zincite (zinc(II) oxide), Zn-site K by HSE06 -> nearest-neighbour K–O distance, charge state 0 2.38 Å, displacement of K from the lattice site in charge state 0 0.14 Å, nearest-neighbour K–O distance, charge state -1 2.37 Å, displacement of K from the lattice site in charge state -1 0.17 Å
quartz (silicon dioxide) (P3_221, trigonal), Si-site K by DD-RSH-CAM (remark: this charge state isn't settled) -> nearest-neighbour K–O distance, charge state -1 2.38 Å, displacement of K from the lattice site in charge state -1 1.57 Å, nearest-neighbour K–O distance, charge state -2 2.33 Å, displacement of K from the lattice site in charge state -2 0.44 Å, nearest-neighbour K–O distance, charge state -3 2.35 Å, displacement of K from the lattice site in charge state -3 0.36 Å